With DFT-r2SCAN, we obtain for W2Mn3Os (P63/mmc) a maximum local moment m_max of 2.53 μ_B, a magnetization of 0.00 T, an absolute value of the spin polarization at E_F of 0.00 % and an energy advantage of parallel spin alignment over the best alternative arrangement of -184 meV per magnetic atom. With r2SCAN+rVV10, we obtain for (NO)(CO2)(BF4) (P21/m) a formation energy from the elements of -1.8 eV atom⁻¹. Calculations on Pt3TiO8 (R-3m) with r2SCAN with the gap of HSE06, with independent particles yield a film k at 193 nm of 1.32 and a film refractive index at 193 nm of 2.55. Calculations on Sc2ReTc3 (P63/mmc) with DFT-r2SCAN yield a calculated density of 9.36 g/cc, a signed distance to the hull of all other phases (positive above) of 6 meV per atom, a cohesion energy of 6.06 eV atom⁻¹ and an electronic DOS g(E_F) of 0.94 per eV per atom.